Calculated properties

formula, space group, system, theory, remark, result, lab value
Li5PO5, C2/m, -, MACE-MPA-0 (machine-learned potential), without LO-TO splitting, highest zone-center phonon 719 cm-1, -
tetragonal Al3Co4Ti, No. 139, at 3 gigapascals, EAM (force field), -, volume 13 Å³/atom, -
orthorhombic Lu4CO3, No. 65, -, DFT (r2SCAN), -, longest distance from O to its first shell of neighbours 2.414 Å, -
monoclinic Al2InNSb2, No. 8, -, OFR2, doubtful: it includes the strain energy of another functional's geometry, formation energy -0.3 eV/atom, -
Ag2BiSbO4, C2, on the lattice of K2BiSbO4, DFT (PBEsol), -, hole mass (harmonic mean over directions) 1.161 m_e, -
cubic CdCu4Ti, No. 216, lattice fixed to that of ZrCu4Cd, DFT (r2SCAN), -, bulk modulus 109 GPa, -
orthorhombic InGe2Te3, No. 71, -, DFT (PBEsol), -, lowest optical phonon at the zone centre (negative if imaginary) -29.19 cm⁻¹, -
cubic Xe, No. 225, at 4 gigapascals, r2SCAN+D3(BJ), -, calculated smallest direct gap 7.323 eV, "Xe (fcc, Fm-3m) at ambient pressure: band gap = 9.3 eV"
H4MnP3NS6, R3, -, hybrid DFT (HSE06), -, density 2.188 g/cm³; mean distance to the nearest neighbour 1.767 Å; lattice constant a 9.073 Å; lattice constant c 11.44 Å; mean distance from the P site to its 3 nearest neighbours 2.134 Å, -
monoclinic Pt2VHfSe8, No. 10, FM state, rev-vdW-DF2, -, magnetic moment 0.1 μB/atom, -
rhombohedral CrGaInScO6, No. 146, -, DFT (r2SCAN), -, magnetic moment 0.3 μB/atom, -
rhombohedral Zn2Hg2S3Te, No. 160, "(11-20) biaxial strain, ε = -0.5%", DFT (r2SCAN), -, strain normal to the (11-20) plane 0.589 %, -
Nb5Te4, I4/m, "+3% uniaxial strain along [001], other dimensions held", DFT (r2SCAN), "doubtful: the average over energy may be far from the value at the Fermi level itself, and can even change the other way", density of states within about 0.2 eV of the Fermi level 0.612 states/eV per atom, -
La2FeIr4Sn3, P-4m2, -, hybrid DFT (HSE06), -, calculated band gap 0.0 eV, -
MAX-phase GaMo2C, -, -, DFT (r2SCAN), -, volume 13 Å³/atom, -
rhombohedral Be4NaAs3, No. 166, -, SevenNet-l3i5 (machine-learned potential), without LO-TO splitting, highest zone-center phonon 513 cm-1, -